Within r2SCAN+rVV10, NbSe2Cl2 (P-1) is found to have an average frequency weighted by the Nb partial VDOS of 221 cm⁻¹, an average frequency weighted by the Se partial VDOS of 167 cm⁻¹ and an average frequency weighted by the Cl partial VDOS of 197 cm⁻¹.
monoclinic GeAs (C2/m) was studied in r2SCAN+rVV10, where its average frequency weighted by the Ge partial VDOS equals 191 cm⁻¹ and its average frequency weighted by the As partial VDOS equals 167 cm⁻¹.
double perovskite Lu2NiMnO6 was studied in r2SCAN+U, where its average frequency weighted by the Lu partial VDOS equals 130 cm⁻¹, its average frequency weighted by the Ni partial VDOS equals 241 cm⁻¹, its average frequency weighted by the Mn partial VDOS equals 355 cm⁻¹ and its average frequency weighted by the O partial VDOS equals 447 cm⁻¹.
Within r²SCAN, Nb6Zn7 intermetallic (R-3m) is found to have an average frequency weighted by the Nb partial VDOS of 168 cm⁻¹ and an average frequency weighted by the Zn partial VDOS of 179 cm⁻¹.
Cs2Ag2ZrTe4 (C222) was studied in r2SCAN+rVV10, where its average frequency weighted by the Cs partial VDOS equals 53 cm⁻¹, its average frequency weighted by the Ag partial VDOS equals 82 cm⁻¹, its average frequency weighted by the Zr partial VDOS equals 183 cm⁻¹ and its average frequency weighted by the Te partial VDOS equals 99 cm⁻¹.
calcium chromium oxide (Ca2Cr2O5) (Ima2) was studied in r2SCAN+U, where its average frequency weighted by the Ca partial VDOS equals 210 cm⁻¹, its average frequency weighted by the Cr partial VDOS equals 311 cm⁻¹ and its average frequency weighted by the O partial VDOS equals 411 cm⁻¹.
Within r²SCAN, lithium tantalum oxide (Li3TaO4) (P2/c) is found to have an average frequency weighted by the Li partial VDOS of 347 cm⁻¹, an average frequency weighted by the Ta partial VDOS of 178 cm⁻¹ and an average frequency weighted by the O partial VDOS of 449 cm⁻¹.
TlGaTe2 (I4/mcm) was studied in r2SCAN+rVV10, where its average frequency weighted by the Tl partial VDOS equals 38 cm⁻¹, its average frequency weighted by the Ga partial VDOS equals 156 cm⁻¹ and its average frequency weighted by the Te partial VDOS equals 96 cm⁻¹.